r2SCAN meta-GGA predicts that a Ga atom (bonded to 4 O; 2.56 Å from the defect) at an O vacancy holding one H (charge +1; as H on metal; the missing O was bonded to 2 In and 2 Ga; nearest metals Ga at 1.9 Å, In at 2.2 Å, Ga at 2.6 Å, In at 2.8 Å and In at 3.5 Å) in amorphous InGaZnO4 quenched at 270 K/ps (remark: not checked against measurements; a learned potential made the glass; without the cell's charged background, about 0.2 eV higher per unit of positive charge; with the core hole its sign may differ) has an initial-state gallium 1s core-electron binding energy minus its mean value in the film without defects of 0.07 eV and a Ga 1s binding energy shift in the initial-state approximation, relative to the same atom without the defect of 0.20 eV.
HSE06 ΔSCF on r2SCAN+rVV10 geometries predicts that an N atom (bonded to 2 C, and to Zr of the surface) of intact adsorbed pyridine on hydroxylated monoclinic ZrO2(-111), with 4.5 bridging OH per nm² (coverage 0.75 per nm²) (remark: its lab check passed, but had no case like this) has an E_B(N 1s) (adsorbate-free surface E_vac = 0, calibrated to one experimental line) of 404.58 eV.
HSE06 hybrid DFT gives Mg(Si) in alpha-quartz silica (charge -1, spin 1/2, about C1 symmetry, nucleus: Si with 4 O at 1.60 to 1.62 Å, 3.5 Å from the atom with the most spin) (remark: HSE06, which gave the structure, may spread the hole too far) a spin-up minus spin-down electron count in the atom's Voronoi cell of 0.000 electrons.
r2SCAN on r2SCAN+rVV10 geometries gives a C atom (bonded to 3 H and C; C-C 1.51 Å) of intact adsorbed AlEt3 on p(2×2) asymmetric-dimer reconstruction of clean Si(100) (adsorbed at a surface density of 0.85 × 10¹⁴ per cm²) (remark: at best metastable, as a reacted form is lower) an initial-state Bader charge of C (no core hole) of 0.02 e, an atoms-in-molecules (AIM) charge on C with the core vacancy present and its charge counted of -1.07 e and a change in adsorbate Bader electron population from the ground state to the core-hole state (overestimates electron transfer) of 0.22.
DFT (PBEsol) gives Au2InGa2 (P63/mmc) (remark: not checked against measurements) a total Fermi surface area, summed over both spins of 25.6 Å⁻², an average carrier speed at the Fermi level of 10.2 ×10⁵ m/s and a DOS at E_F of 0.360 states/(eV atom).
DFT-LDA predicts that polar orthorhombic (Pca21) Hf0.5Zr0.5O2 with Gd on 6.25% of the cation sites, Ce on 3.12% of the cation sites and compensating vacancies on 1.56% of the O sites (stress-free, one quasi-random Zr15Hf14Gd2CeO63 cell, uniform polarization reversal with oxygen crossing the cation planes, through Pbcm) (remark: not checked against measurements) has a ΔE_sw (switching barrier) of 142.6 meV per formula unit, an end-point energy difference of the switching path (final minus initial) at fixed dopant arrangement of 18.4 meV per formula unit and a half of the polarisation reversal 2P_s along the c-axis of 68.0 μC/cm2.
r2SCAN+rVV10 predicts that the etch step *Ti + *OH + HF(g) + NH3(g) → *Ti-F + H2O(g) + NH3(g) (HF turning OH into H2O, with NH3 as the proton's relay) on hydroxylated anatase TiO2(001) with 4.7 μ1-OH per nm² (1.28 nm² supercell) (remark: not checked against measurements; a barrierless path may exist; a higher saddle may lie on the way; the product is barely a minimum; the saddle covers only a later part of the step; the saddle covers only part of the step) has a reverse barrier height referenced to the adsorbed products of 0.01 eV.
DFT (PBEsol) gives antipolar orthorhombic (Pbca) Hf0.5Zr0.5O2 doped with 6.25 cat.% Si (on a (111) polar-phase template at -1% epitaxial strain, in its own energetically favored orientation, one Hf15Zr15Si2O64 quasirandom configuration) (remark: not checked against measurements) a total energy difference with respect to the Pca2_1 ferroelectric film of 12.9 meV per formula unit.
ωB97M-V/SMD//B3LYP-D4 gives aqueous-phase Si–O bond scission via O-attack of NH2OH on the SiO2 model cluster Si(OH)3-OSiH3 (3 added explicit waters, c(etchant) = 1 mol/L, along the associative path) (remark: this method missed its lab check) a gas-phase electronic contribution to ΔG‡ at 25 °C of -10.7 kJ mol⁻¹, a continuum solvation contribution to ΔG‡ at 25 °C of 26.8 kJ mol⁻¹, a ZPE contribution to ΔG‡ at 25 °C of 12.2 kJ mol⁻¹, a thermal enthalpy contribution to the Gibbs free energy of activation at 25 °C of -4.1 kJ mol⁻¹ and an entropic contribution (−TΔS‡) to the Gibbs free energy of activation at 25 °C of 62.6 kJ mol⁻¹.
optB88-vdW//rev-vdW-DF2 gives NO adsorbed on Si-terminated ZrSi2(021) (axes c < a < b) (remark: the same calculation in rev-vdW-DF2 missed its lab check on binding energies; the surface itself rearranges) a harmonic Gibbs free energy of adsorption at 10 Pa and 200 °C of -1.73 eV, a harmonic Gibbs free energy of adsorption at 10 Pa and 300 °C of -1.47 eV and a harmonic Gibbs free energy of adsorption at 10 Pa and 400 °C of -1.21 eV.
ωB97M-V//ωB97X-D3(BJ) gives the gas-phase dissociation Ru(PhEt)(cod)⁺ → Ru(PhEt)⁺ + cod (PhEt: ethylbenzene, cod: 1,5-cyclooctadiene) (remark: not checked against measurements) a reaction energy for dissociation at 0 K of 3.57 eV.
HSE06 hybrid DFT predicts that Zn(Ge) in alpha-quartz germanium dioxide (P3121) has a ZPL of the conduction-band-to-defect transition (initial charge state -1) of 2.85 eV, an E_rel (e⁻ capture at q = -1) of 1.33 eV, an average vibrational quantum for electron capture by a centre of charge -1 of 62 meV, a Huang–Rhys factor (lower bound) for electron capture in the -1 charge state of 21.6, a configuration-coordinate crossing-point barrier for electron capture by the -1 charge state of 0.44 eV and a peak photon energy emitted if electron capture by the -1 charge state is radiative of 1.53 eV.
TASK on r2SCAN geometries predicts that GaN in the P63mc structure containing 6.1×10²⁰ germanium impurities per cubic centimeter on 1.39% of the gallium lattice positions (periodically repeated neutral dopants, lattice constants fixed at the undoped r2SCAN values, no SOC) (remark: the same calculation in HSE06 missed its lab check) has a rigid-band optical mass m*_opt along c of the undoped crystal at matched electron density of 0.333 m0 and an optical effective mass perpendicular to the c axis (undoped host, rigid bands, same electron concentration) of 0.379 m0.
r2SCAN-D4//ωB97X-D3(BJ) gives gaseous Ta(OH)2 (name: dihydroxotantalum) (remark: not checked against measurements; a ground state's spin is unsure) a vertical IP of 7.11 eV, a first adiabatic ionization energy of 6.88 eV, an EA_vert of 0.17 eV and an adiabatic electron affinity EA_ad of 0.28 eV.
transition-state theory on rev-vdW-DF2//r2SCAN+rVV10 (no better than guessing on published processes) gives the initial uptake of bis(cyclopentadienyl)cobalt after the inhibitor acetylacetone (enol) (100 Pa; a layer with a one-molecule gap in each cell wherever it stays) on pristine Co(0001) compared to a-SiO2 with a surface OH density of 4.1 per nm² (at 10 Pa precursor) (remark: this method missed its lab check on sticking probabilities; first steps on ideal surfaces, not a film's selectivity; one patch of a glass that a learned potential made; the slab has a lower form; this approach missed its lab check on selectivity; uptake on Co(0001) may be too high) a log10 of the relative uptake rate on Co(0001) versus SiO2 at 150 °C of 11.5, a log10 of the relative uptake rate on Co(0001) versus SiO2 at 250 °C of 9.1 and a log10 of the relative uptake rate on Co(0001) versus SiO2 at 350 °C of 7.3.
RPBE + dilute-defect thermodynamics with r2SCAN vibrations gives Vac(La) in lanthanum disilicide (LaSi2) (I41/amd) (remark: the same calculation in r2SCAN missed its lab check on diffusion in compounds) a log10 of the equilibrium defect concentration per lattice site at 400 °C in the stoichiometric crystal of -5.9, a base-10 logarithm of the equilibrium number of defects per lattice site at 400 °C in off-stoichiometric material with 0.2 at.% excess lanthanum of -12.5 and a base-10 logarithm of the equilibrium number of defects per lattice site at 400 °C in off-stoichiometric material with 0.2 at.% excess silicon of -2.7.
r2SCAN+rVV10 gives HCl/a-Al2O3 (coverage 7.2 nm⁻², clean starting surface) (1.11 nm² supercell) (remark: a rebuilt layer, which a real surface needn't reach; one patch of a glass that a learned potential made) a Bader charge before modification (mean), lifted surface O bonded to 1 added H of -1.69 e, an average Bader charge after modification on lifted surface O bonded to 1 added H of -1.52 e, an average length of the intact O–Al back bonds before surface modification (lifted surface O bonded to 1 added H) of 1.685 Å and a d_avg of uncleaved oxygen–aluminum back bonds once the surface is modified (lifted surface O carrying 1 added H) of 1.841 Å.
HSE06 (partly with r2SCAN force constants) + T-matrix and Boltzmann transport predicts that Zr(Ga) in gallium nitride (GaN) (q = +1, defect density 1×10²⁰ cm⁻³, without phonon-carrier scattering) (remark: the same calculation in r2SCAN missed its lab check on dopants that give free carriers; the defect's scattering is probably a little low; from a small supercell, whose images affect the defect strongly) has an average inverse phonon lifetime due to defects at 1 THz of 0.095 ns⁻¹, an average inverse phonon lifetime due to defects at 1.5 THz of 0.51 ns⁻¹, an average inverse phonon lifetime due to defects at 2 THz of 1.8 ns⁻¹, an average inverse phonon lifetime due to defects at 3 THz of 16 ns⁻¹, an average inverse phonon lifetime due to defects at 4 THz of 60 ns⁻¹ and an average inverse phonon lifetime due to defects at 6 THz of 20 ns⁻¹.
a mean-field microkinetic model on RPBE//rev-vdW-DF2 (worse than guessing on published processes) gives thermal ALD of PtSi on Si-terminated PtSi(011) (axes b < a < c) from Pt(PF3)4, then SiH4, then H2 (doses: 10 Pa for 2 s then 100 Pa for 10 s then 100 Pa for 10 s, with 5 s purges) (remark: this model missed its lab check; growth from the precursor alone may be false; its growth probably isn't truly self-limited; saturation is unsure, as dense layers rebuild the surface; no growth of PtSi; that may be false, as this functional puts deposition too far uphill) a net growth per cycle of platinum at a deposition temperature of 100 °C of 0.00 atoms/nm², a net growth per cycle of silicon at a deposition temperature of 100 °C of 0.00 atoms/nm², a net growth per cycle of platinum at a deposition temperature of 200 °C of 0.00 atoms/nm², a net growth per cycle of silicon at a deposition temperature of 200 °C of 0.00 atoms/nm², a net growth per cycle of platinum at a deposition temperature of 300 °C of 0.00 atoms/nm² and a net growth per cycle of silicon at a deposition temperature of 300 °C of 0.00 atoms/nm².
DFT (PBEsol) gives polar Pca2₁ ZrO2 containing Cd on 6.25% of cation sites together with compensating O-site vacancies on 3.12% of O sites (zero pressure, one Zr30Cd2O62 SQS) (remark: not checked against measurements) an a lattice parameter of 5.257 Å, a b of 5.049 Å and a c-axis length of 5.110 Å.
optB88-vdW//r2SCAN+rVV10 predicts that the reaction O-H* + SiMe3(NHSiMe3) → O-SiMe3* + SiMe3(NH2) (SiMe3(NHSiMe3) = hexamethyldisilazane) on a-HfO2 (6.7 OH/nm²) (surface cell area 1.19 nm²) (remark: r2SCAN+rVV10 missed its lab check on barriers; a lower path may exist; one patch of a glass that a learned potential made) has an energy barrier with respect to the adsorbed state of 0.91 eV and a transition-state level, with the zero of energy at the separated reactants of -0.30 eV.
DFT (PBEsol) gives Ir_3 adsorbed on pristine β-Mo2N(001) (lowest-energy 2D structure, lying flat) a shortest intracluster Ir–Ir distance of 2.69 Å, a minimum distance to surface N atoms of 1.90 Å, a Bader charge transfer from the cluster to the support (positive when the cluster loses electrons) of -1.74 e, a sum of the Hirshfeld spin moments of the cluster atoms of 0.0 Bohr magnetons and a cluster/support interaction energy with the isolated cluster kept at its adsorbed geometry (positive for attraction) of 14.81 eV.
harmonic transition-state theory on optB88-vdW//rev-vdW-DF2 gives AlFI2* → AlI2* + F* on the Al-terminated Al3Ti(110) surface (remark: the same calculation in rev-vdW-DF2 missed its lab check on barriers) a base-10 logarithm of the forward reaction rate constant in s⁻¹ at 200 °C of 7.5, a base-10 logarithm of the forward reaction rate constant in s⁻¹ at 300 °C of 8.4, a base-10 logarithm of the forward reaction rate constant in s⁻¹ at 400 °C of 9.1, a log10 of the reverse rate constant in s⁻¹ at 300 °C, per site at unit coverages of 11.2 and a log10 of the reaction probability per gas-surface collision at 300 °C of 0.0.
scalar-relativistic PBE0 predicts that an isolated pair of neutral Te and Ba atoms (lowest electronic state found, relative to the separate atoms) (remark: not checked against measurements) has a two-body interaction energy at 0.35 Å separation of 10302.6 eV, a two-body interaction energy at 0.4 Å separation of 7182.3 eV, a two-body interaction energy at 0.45 Å separation of 5144.8 eV, a two-body interaction energy at 0.5 Å separation of 3773.6 eV, a two-body interaction energy at 0.6 Å separation of 2080.3 eV and a two-body interaction energy at 0.7 Å separation of 1252.7 eV.